Computed values

According to transition-state theory on rev-vdW-DF2//r2SCAN+rVV10, bis(ethylcyclopentadienyl)ruthenium adsorbed on a full inhibitor layer of thiophene (bound by thiophene → C4H4S*; 2.5 per nm²), less one molecule per cell, on bare Ru(0001) (1.57 nm² cell) (remark: not checked against measurements; with estimated vibrations) has an Arrhenius E_a for molecular desorption at 250 °C of 0.90 eV, a log10 k_des (k_des in s⁻¹) for desorption of the intact molecule at 150 °C of 7.4, a log10 k_des (k_des in s⁻¹) for desorption of the intact molecule at 250 °C of 9.5 and a log10 k_des (k_des in s⁻¹) for desorption of the intact molecule at 350 °C of 10.9.
At the GGA-PBEsol level, SiO₂ (P3₁21) (alpha-quartz form, [2-1-13] tensile test, cell otherwise relaxed) (remark: not checked against measurements; the indices depend on the axes' setting, which may be turned 180° about c from the usual one; the crystal gives way abruptly) shows an engineering tensile strain at peak stress of 29.4 %.
According to r2SCAN-D4//ωB97X-D3(BJ), the gas-phase ion-pair dissociation e⁻ + FeF₂(CO) → FeF(CO)⁺ + F⁻ + e⁻ (remark: not checked against measurements) has a 0 K thermochemical limit for the reaction of 9.72 eV.
According to r²SCAN, Pt migration by the vacancy mechanism in Mo (Im-3m) (path: the lowest for long-range travel, on Mo's site, paired with a vacancy of Mo) has an E_mig of 1.49 eV.